Crystal & Space group & Functional & Result & observed \\
\hline
NaPdPtZn$_{3}$ & P6/mmm & DFT (r2SCAN) & formation energy per atom -0.44 eV/atom & - \\
cristobalite-type BAsO$_{4}$ & - & hybrid DFT (HSE06) & calculated E$_{g}$ (direct) 7.42 eV; crystallographic density D$_{x}$ 3.56 g/cm3; E$_{hull}$ (compound itself excluded from the hull) -78 meV per atom & density 3.642 g/cm³ (tetragonal, calculated from X-ray cell) \\